When Al₄AgPd₃La₂ (space group P4̄m2) is calculated with r2SCAN, the reflectivity at 450 nm is 54 %, the reflectivity at 550 nm is 57 %, the reflectivity at 633 nm is 65 % and the reflectivity at 650 nm is 66 %. We ran r2SCAN on GaCd₂Pd (space group P6₃/mmc) and found that its cell volume per atom is 18.5 Å³ per atom. We ran r2SCAN+rVV10 on In₅AgTe₈ (space group C2) and found that its rigidity modulus is 14.4 GPa, its elastic modulus (E) is 37.1 GPa, its Poisson ratio (ν) is 0.28, its theoretical density is 5.78 g/cm3, its bulk modulus of elasticity is 28.6 GPa and its universal anisotropic index is 0.98. We ran r2SCAN on In₉Cu₂Sr₃ (space group Immm) and found that its ρλ product along the least favorable axis is 25.9 ×10⁻¹⁶ Ω m². When AlInTi₄N₂ (space group P6̄m2) is calculated with r2SCAN, the E_f is -1.24 eV atom⁻¹. When Ag3InF8 (space group P1) is calculated with r2SCAN shifted to the HSE06 gap, the long-wavelength index of refraction is 2.64, the electronic contribution to the dielectric constant is 6.95, the refractive index at 589 nm is 0.88, the static electronic birefringence is 1.530, the refractive-index anisotropy at 589 nm is 0.969 and the direct absorption edge (α = 1 μm⁻¹) is 0.90 eV. We ran r2SCAN+rVV10 on Tl₈SeI₃Cl₃ (space group R3̄m) and found that its cell volume per atom is 38.4 Å³ per atom. We ran r2SCAN+rVV10 on Pd₄Ba₃Sb₄ (space group C2/m) and found that its Fermi-level DOS projected onto Ba 5d orbitals (per eV per Ba atom) is 0.36, its Fermi-level DOS projected onto Pd 4d orbitals (per eV per Pd atom) is 0.33, its Fermi-level DOS projected onto Sb 5s orbitals (per eV per Sb atom) is 0.029 and its Fermi-level DOS projected onto Sb 5p orbitals (per eV per Sb atom) is 0.52.